Computed values

hexagonal Ta5Si3 (P63/mcm) was studied in WC, where its electronic density of states near the Fermi level (within about 0.4 eV) equals 0.616 states/eV per atom.
cubic Rh4CuCoO8 (F-43m) was studied in DFT (r2SCAN) (remark: doubtful), where its electronic density of states near the Fermi level (within about 0.4 eV) equals 0.358 states/eV per atom and its near-EF spin polarization equals -47.19 %.